LDA gives neutral Mo_{Nb} in NbMoSe4 (#187) (supercell of 24 atoms) a density of states within about 0.4 eV of the Fermi level of 0.367 states/eV per atom.

PBEsol gives GeSi3C4 (#215) a volume of 10.8 Å³/atom.

PBEsol gives Ga_{Al} (site 2 of 2) in In3Al2NAs4 (#8) (1 out of 6) (remark: doubtful) a substitution energy of 0.27 eV.

PBE predicts that TaW (#65) has a lattice constant a of 3.238 Å, a lattice constant b of 4.624 Å, a lattice constant c of 4.539 Å, a density of 17.83 g/cm³, a mean distance to the nearest neighbour of 2.788 Å and a shortest distance between two atoms of 2.788 Å.